First-principles data

1. cubic double perovskite Sr2NiIrO6: HSE06 calculated band gap 1.8 eV
2. Na8AmSi6O18 in #166: HSE06 calculated band gap 2.9 eV
3. cerium platinum silicide (CePt3Si) in #99: r2SCAN calculated band gap 0.0 eV; vs experiment: band gap = 0 eV (tetragonal P4mm, a metal, no gap)
4. AgAlSeS in #24: GW (G0W0@r2SCAN) calculated band gap 3.0 eV
5. C12H14O4S in #4: HSE06 calculated band gap 4.8 eV
6. actinium molybdenum oxide (Ac6MoO12) in #148: HSE06 calculated band gap 3.6 eV
7. tetrahedral lithium iron dioxide: HSE06 calculated band gap 4.6 eV
8. strontium iridium oxide (SrIr2O6) in #162: HSE06 calculated band gap 1.4 eV
9. YGeSe in #139: HSE06 calculated band gap 0.0 eV
10. rubidium thallium gallium fluoride (RbTl2Ga3F12) in #166: HSE06 calculated band gap 6.3 eV
11. Hg2SbF5 in #1: HSE06 calculated band gap 3.1 eV
12. dimolybdenum pentoxide in #59: HSE06 calculated band gap 1.6 eV
13. Fr2NaCrCl6 in Fm-3m: HSE06 calculated band gap 3.8 eV
14. C11H20N2O2 in Pc: r2SCAN+rVV10 calculated band gap 4.9 eV
15. HgCrIO6 in P312: HSE06 calculated band gap 1.9 eV
16. YGeF7 in #4: HSE06 calculated band gap 8.6 eV
17. KNa(OH)2 in #140: HSE06 calculated band gap 5.4 eV
18. Au3Sb2F18 in P21/c: HSE06 calculated band gap 2.7 eV
19. FrAgCu2Se2 in C2/m: HSE06 calculated band gap 2.6 eV
20. VSBr in #11: HSE06 calculated band gap 1.2 eV
21. rubidium potassium fluoride (Rb5KF5) in #12: r2SCAN+rVV10 calculated band gap 0.0 eV
22. palladium rhodium oxide (PdRhO4) in #43: HSE06 calculated band gap 0.0 eV
23. sodium cobalt gallium oxide (Na2CoGa2O6) in #12: HSE06 calculated band gap 3.1 eV
24. barium dysprosium iron oxide (BaDyFe4O7) in #1: HSE06 (remark: 4f levels left out) calculated band gap 1.9 eV
25. TlMnMoF6 in P-31c: HSE06 calculated band gap 4.0 eV
26. CsLiTiBr6 in P312: HSE06 calculated band gap 2.9 eV
27. Gd(BF4)3 in P63/m: HSE06 calculated band gap 8.9 eV
28. zirconium rhodium phosphide (ZrRhP) in #62: HSE06 calculated band gap 0.0 eV
29. K2Na4Ge2O7 in #4: HSE06 calculated band gap 4.9 eV
30. Tl2TeI4Cl2 in #12: HSE06 calculated band gap 2.0 eV
31. KZn3(CO3)4 in #155: HSE06 calculated band gap 0.0 eV
32. strontium holmium silver telluride (SrHoAgTe3) in #11: HSE06 (remark: 4f levels left out) calculated band gap 1.2 eV